Calculated properties

## diamond cubic Si (Fd-3m), Al on Si's site next to interstitial Fe, charge 0, spin 3/2, about Cs symmetry, nucleus: Si with 4 Si at 2.32 to 2.39 Å and 1 Fe at 2.50 Å, 2.5 Å from the atom with the most spin
DD-PBE0 on HSE06 geometries results
remark: the isotropic part lacks core polarization
²⁹Si isotropic hyperfine coupling constant: 4.99 MHz
axial spin-dipolar term b of the ²⁹Si A-tensor (A∥ = a_iso + 2b): 0.91 MHz